DFT results

Calculations on NaYSSe (R3m) (+1.5% shear strain between [0001] and [1-100]) with DD-r2SCANH yield a strong optical absorption onset E_onset at 10 μm⁻¹ of 4.396 eV, an optical reflectivity at a wavelength of 589 nm of 15.26 %, a n(589 nm) of 2.282, an Im(ñ) at 589 nm of 0.000, a n(193 nm) of 2.634 and an Im(ñ) at 193 nm of 0.918.

With rev-vdW-DF2, we obtain for tetragonal Mg3O6Sn2Zn (P4mm) (at a pressure of 4.5 GPa) a calculated band gap of 1.45 eV.

Calculations on rhombohedral Al2Ga4PSb5 (R3) (biaxially strained by -4.5% in the (10-10) plane, cell otherwise fixed) with DFT-HSE06 yield a ⟨dNN⟩ of 2.467 Å, a d_min(Sb–first shell) of 2.546 Å and a d_max from Sb to its first coordination shell of 2.634 Å.

With RPA@r2SCAN, we obtain for tetragonal AuCdGe2Sr (I-4m2) a formation enthalpy of -0.39 eV/atom.

With SCAN, we obtain for hexagonal BPd2 (P63/mmc) a density of states within about 0.2 eV of the Fermi energy of 0.492 states/eV per atom.

With DFT-r2SCAN, we obtain for monoclinic AuCo3In5Sn3 (Cm) a crystal density of 8.861 g/cm3, a ⟨dNN⟩ of 2.673 Å, a cell length a of 8.831 Å, a lattice parameter b of 8.870 Å, a lattice constant c of 7.616 Å and an interaxial angle β in the conventional cell of 125.0 deg.

With EAM (force field), we obtain for hexagonal Co12Mo2TaW (P-6m2) a volume of 12.2 Å3/atom.

With HLE17, we obtain for W3TaS2Se4Te2 (P3m1) a density of states within about 0.4 eV of the Fermi energy of 0.328 states/eV per atom.